| Formula | Symmetry | Method | Result |
|---|---|---|---|
| La2AgO4 | I4/mmm | r2SCAN meta-GGA | volume-normalised absorption cross-section of a small spherical particle in water over 400–700 nm 4.2 μm²/μm³; volume-normalised absorption cross-section of a small spherical particle in water over 700–1350 nm 27 μm²/μm³ |
| Zr5Ge3N | P63/mcm | r2SCAN meta-GGA | optical dielectric constant (real part, 633 nm) 9.8; imaginary dielectric function ε2(633 nm) 19 |
| BaAu5Ga3 | Cmcm | r2SCAN meta-GGA | occupation n_4p per Ga atom 2.5; barycentre of the filled part of the Ga 4p band referenced to the Fermi energy -3.51 eV |
| SrBe6ON4 | C2/c | r2SCAN meta-GGA | occupation n_2p per O atom 5.1; oxygen 2p band centre (filled states only, valence band top at zero) -3.59 eV; occupation n_2p per N atom 4.4; nitrogen 2p band centre (filled states only, valence band top at zero) -2.93 eV |
| MoNi6Pt | Fmmm | r2SCAN meta-GGA | ΔEf 0.0 eV per atom |
| Zn2NiTeO6 | C2/c | r2SCAN+U | energy above the ground-state hull 46 meV atom⁻¹; mass per unit volume 6.32 g/cm³; ΔHf (incl. SOC) -1.408 eV per atom |
| Rb2LaF6 | P-62m | r2SCAN meta-GGA | occupation n_4p per Rb atom 6.0; barycentre of the filled part of the Rb 4p band referenced to the Fermi energy -6.61 eV; occupation n_5d per La atom 0.9; barycentre of the filled part of the La 5d band referenced to the Fermi energy -1.81 eV; occupation n_4f per La atom 0.2; barycentre of the filled part of the La 4f band referenced to the Fermi energy -1.13 eV |
| Y3Mg3IrCu2 | P-62m | r2SCAN meta-GGA | perceptual lightness L* 81; a* coordinate in CIELAB color space 0.00; CIE 1976 b* coordinate 15; chroma C* 15 |